Simulation summary

DFT (PBEsol) gives ThPt5Sn (space group R-3m) a density of 17.28 g/cm³ and a states at Fermi level of 0.44 per eV per atom.
DFT (r2SCAN) gives Na2CdS2 (space group Pccn) a density of 3.06 g/cm³ and a cohesive energy of 2.90 eV/atom.
DFT (PBE) gives Zr2Pt2InBi (space group I-42d) a net magnetic moment of 0.00 μB per atom.
DFT (r2SCAN) predicts that Ta3W2Ge3C (space group P63/mcm) has a density of 14.42 g/cm³, an energy above competing phases of 86 meV/atom, a cohesive energy of 6.79 eV/atom and a states at Fermi level of 0.46 per eV per atom.
DFT (PBE) gives CrSeF (space group I4/m) a volume of 17.9 Å³ per atom.
r²SCAN+rVV10 predicts that ScHfSe4 (space group P2/m) has a volume of 24.7 Å³ per atom.
DFT (PBE) predicts that YCo2B6 (space group Pmma) has a density of 5.59 g/cm³, an energy above competing phases of 71 meV/atom, a cohesive energy of 6.19 eV/atom and a states at Fermi level of 0.48 per eV per atom.
optB86b-vdW gives Cd(NH3)I2 (space group Cm) a computed excess of a free layer's least direct gap over its band gap of 0.02 eV, a depth of a free layer's highest filled level below the vacuum's of 5.38 eV, a step in the vacuum level across a free layer of 2.82 eV, a computed excess of a free layer's band gap over the crystal's of 0.05 eV and a net moment of a free layer of 0 μB per nm².